Nd₃Mg₄Ge (I4/mcm)
functional: r²SCAN, with independent particles
film's extinction coefficient k at 193 nm: 1.94
film's refractive index n at 193 nm: 0.78
thickness for an optical density of 3 at 193 nm: 59 nm

Sc2SnC (P63/mmc)
functional: r2SCAN meta-GGA
volume: 18.2 Å³/atom

(001)-oriented Lu₂CoGa₈ surface (P4/mmm), non-spin-polarized
functional: r2SCAN meta-GGA
surface energy: 1.11 J/m2

Sr2Cu15Zn2 (R-3m)
functional: r2SCAN meta-GGA
width of the hyperbolic range of photon energy: 0.00 eV
chroma C*: 6
lightness L*: 84.3
redness a*: 5
yellowness b*: 5
least plasma energy over polarisations: 4.47 eV

BiSiTe₃ (P3̄1m)
functional: phonons at Γ and the response to a field (r²SCAN+rVV10)
static permittivity, as AMSET was given it: 25.9
polar phonon's effective energy: 15 meV

Na₂AgP (Cmcm)
functional: r2SCAN meta-GGA
bulk modulus: 35 GPa

(110)-oriented chalcopyrite LiInTe₂ surface
functional: r2SCAN meta-GGA
ionization energy: 5.85 eV

Zr₄Co₇Ge₆ (Im3̄m)
functional: r²SCAN, from the optical spectrum
plasma energy of the free electrons: 1.33 eV

SmTiO₃Cl (C2/m)
functional: Boltzmann equation in r²SCAN
share of the lattice thermal conductivity that is tunnelling between modes at 300 K by the Boltzmann equation in r2SCAN: 15.38 %
ratio of the best direction's lattice thermal conductivity to the worst's at 300 K by the Boltzmann equation in r2SCAN: 3.00
lattice thermal conductivity in its worst direction at 300 K by the Boltzmann equation in r2SCAN: 1.38 W/(m K)
mean width of the phonons, as a share of their frequency, at 300 K by the Boltzmann equation in r2SCAN: 4.64 %
mean lattice thermal conductivity at 300 K by the Boltzmann equation in r2SCAN: 2.74 W/(m K)
mean lattice thermal conductivity in r2SCAN at 300 K in grains of 20 nm: 1.77 W/(m K)

CaZr(AsO₄)₂ (I4̄m2)
functional: r2SCAN meta-GGA
electronic permittivity by r2SCAN: 3.63

Li2UCl6 (P-31m), (20-21) surface
functional: r2SCAN meta-GGA
surface energy: 0.16 J/m2

SrCaP₂ (P6̄2m)
functional: r2SCAN meta-GGA
bulk modulus: 52 GPa